| Formula | Space group | System | experiment | Method | Remark | Mean electron effective mass [m_e] |
|---|---|---|---|---|---|---|
| 1T-SSeSn | - | - | - | LDA | - | 0.28 |
| C2SiZr | P3m1, trigonal | P3m1 order with 38% unlike pairs | - | GGA-PBE | doubtful: the gap is so narrow that the bands may be inverted | 0.80 |
| AgBP2S6 | - | ultrathin sheet | - | r2SCAN+rVV10 | - | 0.70 |
| moissanite-6H (CSi) | - | +1.5% biaxial strain in the (0001) plane | unstrained CSi (6H, P63mc): electron mass 0.61 m_e | WC | - | 0.45 |